With r2SCAN+SOC, we obtain for neutral Pt on the Au site (Pt_Au) in Ca2PtAu [Amm2] (24-atom cell, μ_i = μ_i(pure element)) a defect formation energy of -0.11 eV.